formula; method; d_TS(ad–As), shortest, lowest-barrier hop [Å]; vertical distance above the clean surface's outermost atom at the saddle of the minimum-barrier hop [Å]; Bader charge in the transition state (TS) of the easiest hop [e]; unsigned Hirshfeld spin moment of the adatom in the transition state for the easiest hop [μ_B]
Os/InAs(110) (single adatom, bare surface); r2SCAN+rVV10; 2.29; 1.15; -0.24; 1.93